First-principles data

Hf substituting for Zn near the a-HfO2/a-InGaZn4O7 interface, in the amorphous InGaZn4O7, 2.1 Å away from interface 1 | DFT-HSE06 (remark: one site in one model; shallow levels aren't counted) | stable charge across the gap of amorphous InGaZn4O7 2 e